Calculated properties

At the r2SCAN level, an isolated 0.78 nm thick (110) slab of TaN (tantalum(III) nitride) (space group Fm-3m, No. 225) (5-atomic-layer-thick film) (remark: magnetic here, unlike the bulk, perhaps spuriously) shows a highest atom-resolved magnetic moment of 0.28 μ_B, a minimum local magnetic moment (negative if antiparallel to the largest) of -0.02 μ_B and a net magnetic moment per 10-atom cell (sum of atomic moments) of 0.57 μ_B. According to r2SCAN, a free-standing wire, 0.63 nm across and running along [001], of Al3Hf intermetallic (space group I4/mmm, No. 139) (Al3Ti-type (D022), 16 atoms per axial period, composition Al12Hf4) (remark: partly reconstructed from the ideal cut; magnetic here, unlike the bulk, perhaps spuriously) has a highest atom-resolved magnetic moment of 0.34 μ_B, a minimum local magnetic moment (negative if antiparallel to the largest) of -0.02 μ_B and a net magnetic moment per 16-atom cell (sum of atomic moments) of 1.09 μ_B. According to r2SCAN, substitutional Ru at the Σ5(210)[001] symmetric tilt grain boundary in fcc Cu (30-site bicrystal (narrowest width 3.6 Å, GBs 12 Å apart) with one Ru per 0.14 nm² of GB, stretched normal to the GB plane at 0 K with the lateral cell vectors frozen) has a largest atomic magnetic moment (at the highest normal stress) of 2.2 μB. According to r2SCAN, cleavage on the (11-20) plane of Ti (space group P63/mmc) (cut between atomic planes 1.47 Å apart) (remark: in r2SCAN the structure is unstable, or nearly so, even before it's strained; r2SCAN probably overstates the clean faces' magnetism) has a maximum local magnetic moment at large rigid separation of 0.88 μ_B. According to RPBE on rescaled r²SCAN geometries, a free-standing wire, 0.41 nm across and running along [001], of HfSi2 (hafnium disilicide) (space group Cmcm, No. 63) (3 atoms per unit cell, composition HfSi2) (remark: functionals differ widely on its moments; another spin state competes) has a highest atom-resolved magnetic moment of 0.25 μ_B, a minimum local magnetic moment (negative if antiparallel to the largest) of 0.00 μ_B and a net magnetic moment per 3-atom cell (sum of atomic moments) of 0.27 μ_B. According to r2SCAN, cleavage along the (0001) plane of NbSi2 (niobium disilicide) (space group P6222, No. 180) (C40 crystal, both fracture surfaces (Nb+Si)-terminated, layer spacing 2.19 Å at the cleavage plane) (remark: r2SCAN probably overstates the clean faces' magnetism) has a largest local moment μ_max for a cleavage gap opened by 2.6 Å without relaxation of 0.28 μ_B, a largest local moment μ_max for a cleavage gap opened by 3.6 Å without relaxation of 0.27 μ_B and a maximum local magnetic moment at large rigid separation of 0.24 μ_B. According to RPBE on rescaled r²SCAN geometries, a free-standing 0.61 nm diameter [010] nanowire of Ru2Si (space group Pnma) (9 atoms per repeat, as Ru6Si3) has a highest atom-resolved magnetic moment of 1.27 μ_B, a minimum local magnetic moment (negative if antiparallel to the largest) of -0.02 μ_B and a net magnetic moment per 9-atom cell (sum of atomic moments) of 3.75 μ_B. According to r2SCAN, cleavage along the (100) plane of VAl3 (vanadium trialuminide) (space group I4/mmm, No. 139) (D0₂₂ structure, cleaved between planes 1.87 Å apart, both faces terminated by V and Al) (remark: r2SCAN probably overstates the clean faces' magnetism) has a largest local moment μ_max for a cleavage gap opened by 2.6 Å without relaxation of 1.74 μ_B, a largest local moment μ_max for a cleavage gap opened by 3.6 Å without relaxation of 1.72 μ_B and a maximum local magnetic moment at large rigid separation of 1.70 μ_B. According to RPBE on rescaled r²SCAN geometries, a free-standing wire, 1.71 nm across and running along [100], of NbP (niobium monophosphide) (space group I41md, No. 109) (48 atoms per unit cell, composition Nb24P24) has a highest atom-resolved magnetic moment of 0.60 μ_B, a minimum local magnetic moment (negative if antiparallel to the largest) of -0.41 μ_B and a net magnetic moment per 48-atom cell (sum of atomic moments) of 1.10 μ_B. At the r2SCAN level, (10-10) cleavage with C replacing Al atoms at the fracture plane in AlN (aluminium nitride) (space group P63mc, No. 186) (WZ phase, C coverage of the plane 1.62 nm⁻² = 1 per 4 primitive surface cells, cell charge q = 0, interlayer distance at the cut 1.79 Å, both surfaces Al–N terminated) shows a largest local moment μ_max for a cleavage gap opened by 0.25 Å without relaxation of 0.52 μ_B, a largest local moment μ_max for a cleavage gap opened by 0.41 Å without relaxation of 0.54 μ_B, a largest local moment μ_max for a cleavage gap opened by 0.45 Å without relaxation of 0.54 μ_B, a largest local moment μ_max for a cleavage gap opened by 0.65 Å without relaxation of 0.45 μ_B, a largest local moment μ_max for a cleavage gap opened by 0.9 Å without relaxation of 0.40 μ_B and a largest local moment μ_max for a cleavage gap opened by 1.4 Å without relaxation of 0.40 μ_B. According to r2SCAN, cleavage on the (111) plane of InP (space group F-43m) (cut between atomic planes 2.56 Å apart, with In outermost on one side and P on the other) (remark: may depend on the slab's thickness) has a maximum local magnetic moment at large rigid separation of 0.21 μ_B. At the r2SCAN level, a free-standing wire, 0.46 nm across and running along [100], of Nb (columbium) (space group Im-3m, No. 229) (3 atoms in one repeat length) (remark: magnetic here, unlike the bulk, perhaps spuriously; functionals differ widely on its moments; another spin state competes) shows a highest atom-resolved magnetic moment of 0.10 μ_B, a minimum local magnetic moment (negative if antiparallel to the largest) of -0.06 μ_B and a net magnetic moment per 3-atom cell (sum of atomic moments) of 0.02 μ_B. At the RPBE on rescaled r²SCAN geometries level, a free-standing wire, 1.09 nm across and running along [110], of Ru2Al3 intermetallic (space group I4/mmm, No. 139) (30 atoms per unit cell, composition Al18Ru12) (remark: functionals differ widely on its moments; its moments gain little, and may vanish with more k-points) shows a highest atom-resolved magnetic moment of 0.00 μ_B. At the r2SCAN level, a free-standing wire, 1.01 nm across and running along [110], of ScAl intermetallic (space group Pm-3m, No. 221) (20 atoms per unit cell, composition Al10Sc10) (remark: magnetic here, unlike the bulk, perhaps spuriously) shows a highest atom-resolved magnetic moment of 0.58 μ_B, a minimum local magnetic moment (negative if antiparallel to the largest) of -0.02 μ_B and a net magnetic moment per 20-atom cell (sum of atomic moments) of 2.34 μ_B. According to RPBE on rescaled r²SCAN geometries, a free-standing wire, 0.59 nm across and running along [001], of W2N (ditungsten nitride) (space group I41/amd, No. 141) (18 atoms per unit cell, composition W12N6) (remark: functionals differ widely on its moments) has a highest atom-resolved magnetic moment of 0.00 μ_B. According to PBEsol on rescaled r²SCAN geometries, an isolated 0.83 nm thick (101) slab of IrSi (iridium monosilicide) (space group Pnma, No. 62) (12 atomic planes, both surfaces ending in Ir 0.21 Å above the adjacent Si plane as cut) (remark: functionals differ widely on its moments) has a highest atom-resolved magnetic moment of 0.00 μ_B.